First-principles data

## In4AlP3As2 (R3m)
PET-MAD-S 1.6 (machine-learned potential) results
lowest optical phonon at the zone centre (negative if imaginary): 35.22 cm⁻¹
mean lattice thermal conductivity at 300 K: 19.91 W/(m K)
lattice thermal conductivity across the c axis at 300 K: 22.05 W/(m K)
lattice thermal conductivity along the c axis at 300 K: 15.64 W/(m K)
mean lattice thermal conductivity at 300 K with a single isotope of each element: 19.95 W/(m K)

## Pb₅S₆Sr (No. 12), P = 1.5 GPa
M08-SO results
calculated band gap: 3.27 eV

## Ag₂PdZr (No. 139)
hybrid DFT (HSE06) results
formation energy: -0.29 eV per atom

## Au₂Ba₄O₈Sr (No. 139)
Hartree-Fock results
calculated band gap: 11.02 eV